Computed values

SiO$_2$(101) in the α-cristobalite phase functionalized with Si-H groups at 4.9 nm⁻², (dimethylamino)trimethylsilane adsorbed, simulation cell cross-section 1.63 nm² / transition-state theory on HSE06-D3(BJ)//r2SCAN+rVV10 (remark: not checked against measurements) / log10(k$_{des}$/s⁻¹) for molecular desorption at 150 °C: 12.0 / log10(k$_{des}$/s⁻¹) for molecular desorption at 250 °C: 13.0